DFT results

| Formula | Space group | Method | min. optical phonon freq. at Γ (imag. as negative) [1/cm] |
|---|---|---|---|
| tetragonal CaYPd₂ | P4/mmm | DFT-PBEsol | 89.96 |